Compound  Space group  System  Theory  Remark  Result
α-alumina  R-3c, no. 167  Te at the O position (Te_O), total magnetic moment 1 μB for q = -1 and 0 μB for q = -2  r2SCAN meta-GGA  one charge is never the lowest (negative U)  offset ΔQ of the potential energy curve minima for charge states -1 and -2 1.77 amu^½ Å; maximum displacement of any atom between the q = -1 and q = -2 geometries 0.19 Å
Cu  Fm-3m  solute Ge on the (111) surface, unreconstructed, with the B step (close-packed, with a triangular microfacet), on the vicinal (332) surface with terraces 11.7 Å wide, one Ge per 7.6 Å of step, with Ge in place of a step-edge Cu atom  DFT (PBEsol)  converged only to about 0.04 eV  work function change relative to the clean surface 0.09 eV
a single Bi adatom at a close-packed step of Ta(110)  -  -  transition-state theory on PBEsol  the same calculation in r2SCAN+rVV10 missed its lab check on barriers  single-path rate of terrace migration by hopping at 25 °C 6.4e+06 s⁻¹; single-path rate of terrace migration by hopping at 100 °C 7.3e+07 s⁻¹; single-path rate of terrace migration by hopping at 250 °C 1.2e+09 s⁻¹; single-path rate of terrace migration by hopping at 400 °C 5.4e+09 s⁻¹
amorphous indium gallium zinc oxide with an atomic ratio of In:Ga:Zn = 1:1:4  -  O atom (bonded to 4 Zn; 3.55 Å from the defect) at an O vacancy with one H 3.4 Å away (charge -1; as H on metal; the missing O was bonded to 1 Ga and 2 Zn; the metals nearest to the vacant site are Zn at 1.6 Å, Zn at 1.7 Å, Zn at 2.1 Å, Zn at 2.2 Å and Zn at 3.3 Å)  HSE06 on r2SCAN geometries  such values missed their lab check; a learned potential made the glass; it may ionize in a larger cell; metals trap two of the electrons, and in HSE06 such forms are almost never as stable as charge +1; includes a lasting rearrangement of the glass  NQCC C_Q for ¹⁷O 2.72 MHz
amorphous indium gallium zinc oxide with an atomic ratio of In:Ga:Zn = 2:1:2  -  O atom (bonded to 2 In and 2 Zn at 1.99 to 2.19 Å), defect-free, melt-quenched sample 6  HSE06 on r2SCAN geometries  such values missed their lab check; a learned potential made the glass  NQCC C_Q for ¹⁷O 1.72 MHz
SiH2Cl–H bond-breaking step SiH3Cl* → SiH2Cl* + H* on Si-terminated TaSi2(10-12) with 7.9 CH3 nm⁻² preadsorbed  -  1.53 nm² surface supercell  RPBE//rev-vdW-DF2  the surface itself rearranges; the layer has a lower arrangement that the search missed  Ea,rev (from separately adsorbed products) 1.00 eV
ZrCl2F2 + HF → ZrClF3 + HCl (gas-phase protonolysis)  -  -  PW6B95-D3(BJ)//ωB97X-D3(BJ)  the same calculation in ωB97M-V missed its lab check on transition metals' reaction enthalpies  enthalpy change from reactants to products at 298 K -21.5 kJ/mol
α-quartz silica  -  S–Zr complex (S_O–Zr_Si), charge +3, spin 1/2, about C1 symmetry, nucleus: O with 1 S at 1.58 Å and 1 Si at 1.74 Å, 1.58 Å from the atom with the most spin  r2SCAN on HSE06 geometries  -  oxygen-17 quadrupole coupling constant (QCC) -9.61 MHz; Voronoi atomic spin population ρ 0.174 electrons
rutile SnO2  P42/mnm  Al on Sn's site next to Nb on Sn's site, charge +1, spin 1/2, about Cs symmetry, nucleus: Al with 6 O at 1.90 to 2.17 Å, part of the defect, 2.03 Å from the atom with the most spin  HSE06 hybrid DFT  the isotropic part lacks core polarization  smallest-magnitude principal component of A(²⁷Al) -15.0 MHz; intermediate-magnitude principal value of the ²⁷Al hyperfine tensor -17.9 MHz; ²⁷Al principal hyperfine constant Aii (largest in magnitude) -18.1 MHz
SiO2 on 4H-SiC(0001) and (000-1)  -  Si atom (bonded to 2 O at 1.59 to 1.92 Å and 2 C at 1.86 to 1.87 Å; 1.9 Å from the defect's centre; 0.6 Å into the 4H-SiC from the interface at the Si face (0001) of 4H-SiC) at a C vacancy (charge +2; 1.3 Å into the 4H-SiC from the interface at the Si face (0001) of 4H-SiC) in a stack  HSE06 ΔSCF  atoms' shifts narrowly missed their lab check; one small model of the interface; atoms move off their sites; the frozen core made Si's shifts 12% too large in test molecules  Si 2p XPS chemical shift from the mean binding energy in the defect-free 4H-SiC interior 2.71 eV
4H-silicon carbide  -  Pd at the Si position (Pd_Si), 4H polytype, charge -1, spin 3/2, on the hexagonal site of Si, about C3v symmetry, nucleus: C with 4 Si at 1.88 to 1.89 Å, 4.77 Å from the atom with the most spin, mean of 3 alike  r2SCAN on HSE06 geometries  -  Voronoi atomic spin population ρ 0.027 electrons
amorphous Ga-Zn-O with Ga:Zn = 1:1  -  Ga atom (bonded to 4 O; 2.52 Å from the defect) at an O vacancy holding two H (charge +2; as one H on metal and a hydroxyl; the missing O was bonded to 2 Ga and 1 Zn; nearest metals Ga at 1.9 Å, Ga at 1.9 Å, Ga at 3.5 Å, Zn at 3.8 Å and Ga at 3.8 Å)  LAK on r2SCAN geometries  such values missed their lab check; a learned potential made the glass; includes a lasting rearrangement of the glass; the sign means little, as η is near 1  nuclear quadrupole coupling constant C_Q of ⁷¹Ga -25.3 MHz